compound; symmetry; system; functional; remark; surface energy [J/m2]
YB12; Fm-3m; (001) surface, 11.2 Å film; r²SCAN; doubtful: it includes the strain energy of another functional's geometry; 3.86
magnesium osmium hydride (Mg2OsH6); Fm-3m; (111) surface plane, 11.5 Å film; SCAN; doubtful: it includes the strain energy of another functional's geometry; 0.56
ordered InBr0.5I0.5(010); Amm2; 11.6 Å film; optB88-vdW; -; 0.30
TlSe; P63/mmc; (10-10) surface, 17.9 Å film; MACE-MPA-0 (machine-learned potential); -; 0.06
AsSb(11-20); R3m; 14.2 Å film; r2SCAN+D4; doubtful: it includes the strain energy of another functional's geometry; 0.68
silver sulfide (Ag2S); Cmcm; (010) surface plane, 6.9 Å film; r²SCAN; -; 0.25
ordered Ba0.5Sr0.5O(110); P4/mmm; 8.0 Å film; PBE; doubtful: it includes the strain energy of another functional's geometry; 0.33
zinc blende AlAs(110); F-43m; 10.0 Å film; PBE; -; 0.71
Co-Ag compound CoAg; P-6m2; (11-20) surface plane, 6.8 Å film; PBE; -; 0.97
strontium copper antimonide (SrCu2Sb2); P4/nmm; (100) surface plane, 11.3 Å film; PET-OMAD-S (machine-learned potential); -; 0.62
ordered LiCl0.6Br0.4(11-20); R-3m; 3.6 Å film; PET-MAD-S 1.6+D3(BJ) (machine-learned potential); -; 0.36
lithium germanide (LiGe); I41/amd; (001) surface plane, 22.9 Å film; PET-OMat-S (machine-learned potential); -; 0.40